Computed values

(112)-oriented Fe₈In₂Sn surface in C2/m by r²SCAN → specific surface energy 1.49 J/m^2
Ti3AlN in Pm-3m by PBEsol → shear modulus 52 GPa, Young modulus 143 GPa
Ca₃Ga₂Hf₂SiO₁₂ in I4₁/acd by Boltzmann equation in r2SCAN → relative coherence contribution to the lattice thermal conductivity at room temperature (BTE, r2SCAN) 15.16 %, mean phonon Γ/ω at room temperature (r2SCAN BTE) 1.52 %
Zr₄N₃ in C2/m by r²SCAN → r2SCAN square-wire resistivity ρ (w = 8 nm, T = 300 K, any SOC correction included) 39.2 μΩ cm, Drude relaxation time at room temperature (r2SCAN, with any spin-orbit correction) 10.3 fs, electrical resistivity due to phonon scattering at 77 K in the Ziman approximation, using r2SCAN with any correction for spin-orbit interaction 2.80 μΩ cm, Drude plasma frequency from r2SCAN, SOC-corrected where applicable 3.97 eV, d ln ρe-ph/dT at room temperature (r2SCAN, SOC-corrected where applicable) 0.428 % per K, ratio of worst-direction to best-direction resistivity in r2SCAN, after any SOC correction 1.70